First-principles data

With LAK on r2SCAN geometries, we obtain for AlSb (F-43m) with a substitutional tin concentration of 1.1×10²¹ cm⁻³ (6.25% of the aluminum sublattice) (ordered doping with neutral centers, lattice parameters constrained to undoped r2SCAN+rVV10 values, excluding spin-orbit coupling) (remark: not checked against measurements; its carriers are neither clearly free nor bound) a calculated centre of gravity of the majority-spin impurity band in the band gap above the top of the valence band of 1.45 eV, a calculated bottom of the majority-spin impurity band in the band gap, measured from the valence band maximum of 1.05 eV, a calculated height of the majority-spin in-gap dopant band top above the VB edge of 1.58 eV, a fractional occupation of the majority-spin impurity band in the band gap of 88 %, an in-gap IB weight on Sn (majority spin, ↑) of 21 % and a weight on the first coordination shell of Sn of the majority-spin impurity band (IB) within the bandgap of 49 %.

Calculations on the F-43m CdTe host with indium incorporated at 6.25% of the cadmium lattice positions (9.0×10²⁰ cm⁻³) (ordered doping with neutral centers, lattice parameters constrained to undoped r2SCAN+rVV10 values, excluding spin-orbit coupling) with TASK on r2SCAN geometries (remark: not checked against measurements; its carriers are neither clearly free nor bound) yield a calculated centre of gravity of the majority-spin impurity band in the band gap above the top of the valence band of 1.80 eV, a calculated bottom of the majority-spin impurity band in the band gap, measured from the valence band maximum of 1.45 eV, a calculated height of the majority-spin in-gap dopant band top above the VB edge of 1.86 eV, a fractional occupation of the majority-spin impurity band in the band gap of 99 %, an in-gap IB weight on In (majority spin, ↑) of 27 % and a weight on the first coordination shell of In of the majority-spin impurity band (IB) within the bandgap of 53 %.

Calculations on cubic SiC (3C, F-43m) doped with 7.6×10²⁰ cm⁻³ Zn (1.56% of the C sites) (neutral dopants arranged periodically, fixed undoped r2SCAN cell, without spin-orbit interaction) with LAK on r2SCAN geometries (remark: not checked against measurements) yield a calculated centre of gravity of the majority-spin impurity band in the band gap above the top of the valence band of 1.32 eV, a calculated bottom of the majority-spin impurity band in the band gap, measured from the valence band maximum of 0.98 eV, a calculated height of the majority-spin in-gap dopant band top above the VB edge of 1.56 eV, a fractional occupation of the majority-spin impurity band in the band gap of 100 %, an in-gap IB weight on Zn (majority spin, ↑) of 29 % and a weight on the first coordination shell of Zn of the majority-spin impurity band (IB) within the bandgap of 28 %.

Calculations on GaP (F-43m) with C on 6.25% of the Ga sites (1.5×10²¹ cm⁻³) (periodic array of neutral dopants, at the undoped r2SCAN lattice, no spin-orbit coupling) with TASK on r2SCAN geometries (remark: not checked against measurements) yield a calculated centre of gravity of the majority-spin impurity band in the band gap above the top of the valence band of 1.64 eV, a calculated bottom of the majority-spin impurity band in the band gap, measured from the valence band maximum of 1.14 eV, a calculated height of the majority-spin in-gap dopant band top above the VB edge of 1.78 eV, a fractional occupation of the majority-spin impurity band in the band gap of 84 %, an in-gap IB weight on C (majority spin, ↑) of 21 % and a weight on the first coordination shell of C of the majority-spin impurity band (IB) within the bandgap of 38 %.

Calculations on cubic SiC (3C, F-43m) doped with 7.6×10²⁰ cm⁻³ Zn (1.56% of the Si sites) (neutral dopants arranged periodically, fixed undoped r2SCAN cell, without spin-orbit interaction) with TASK on r2SCAN geometries (remark: not checked against measurements; the valence band edge is ill-defined) yield a calculated centre of gravity of the majority-spin impurity band in the band gap above the top of the valence band of 0.07 eV, a calculated bottom of the majority-spin impurity band in the band gap, measured from the valence band maximum of 0.00 eV, a calculated height of the majority-spin in-gap dopant band top above the VB edge of 0.14 eV, a fractional occupation of the majority-spin impurity band in the band gap of 100 %, an in-gap IB weight on Zn (majority spin, ↑) of 9 % and a weight on the first coordination shell of Zn of the majority-spin impurity band (IB) within the bandgap of 26 %.

Calculations on InGaZnO4 (R3m) with Mn on 11.1% of the In sites (1.4×10²¹ cm⁻³) (crystal with Ga and Zn in separate layers, periodic array of neutral dopants, at the undoped r2SCAN lattice, no spin-orbit coupling) with DFT-r2SCAN (remark: not checked against measurements) yield a calculated centre of gravity of the majority-spin impurity band in the band gap above the top of the valence band of 1.08 eV, a calculated bottom of the majority-spin impurity band in the band gap, measured from the valence band maximum of 1.03 eV, a calculated height of the majority-spin in-gap dopant band top above the VB edge of 1.13 eV, a fractional occupation of the majority-spin impurity band in the band gap of 100 %, an in-gap IB weight on Mn (majority spin, ↑) of 55 % and a weight on the first coordination shell of Mn of the majority-spin impurity band (IB) within the bandgap of 35 %.

With HSE06 on r2SCAN geometries, we obtain for InGaZnO4 (R3m) with Pb on 25% of the In sites (3.1×10²¹ cm⁻³) (crystal with Ga and Zn in separate layers, periodic array of neutral dopants, at the undoped r2SCAN lattice, no spin-orbit coupling) (remark: not checked against measurements; its carriers are neither clearly free nor bound) a calculated centre of gravity of the majority-spin impurity band in the band gap above the top of the valence band of 2.18 eV, a calculated bottom of the majority-spin impurity band in the band gap, measured from the valence band maximum of 1.30 eV, a calculated height of the majority-spin in-gap dopant band top above the VB edge of 2.47 eV, a fractional occupation of the majority-spin impurity band in the band gap of 96 %, an in-gap IB weight on Pb (majority spin, ↑) of 39 % and a weight on the first coordination shell of Pb of the majority-spin impurity band (IB) within the bandgap of 52 %.

Calculations on InP (F-43m) with Pb on 6.25% of the In sites (1.2×10²¹ cm⁻³) (periodic array of neutral dopants, at the undoped r2SCAN+rVV10 lattice, no spin-orbit coupling) with HSE06 on r2SCAN geometries (remark: not checked against measurements; its carriers are neither clearly free nor bound) yield a calculated centre of gravity of the majority-spin impurity band in the band gap above the top of the valence band of 1.14 eV, a calculated bottom of the majority-spin impurity band in the band gap, measured from the valence band maximum of 0.71 eV, a calculated height of the majority-spin in-gap dopant band top above the VB edge of 1.21 eV, a fractional occupation of the majority-spin impurity band in the band gap of 100 %, an in-gap IB weight on Pb (majority spin, ↑) of 28 % and a weight on the first coordination shell of Pb of the majority-spin impurity band (IB) within the bandgap of 49 %.